Computed values

PbThMo10Re2Se6S10 (P-1) by DFT (r2SCAN) => shear modulus 48 GPa, Young's modulus 123 GPa